Formula; Symmetry; Case; Theory; Result
HgPb2Br4; #12; (001)-oriented surface, 21.7 Å thin film; HSE; ionization potential 6.95 eV
Ag2GaBO4; #82; (100)-oriented surface, 4.8 Å thin film; r²SCAN; surface energy 0.71 J/m2
YNbNi2Sn2; R3m; neutral Sn interstitial, 24-atom cell; r²SCAN; largest shift of a host atom 2.371 Å
CoCuInBi; #26; (110)-oriented surface, 16.1 Å thin film; r²SCAN; magnetic moment 0.31 μB/atom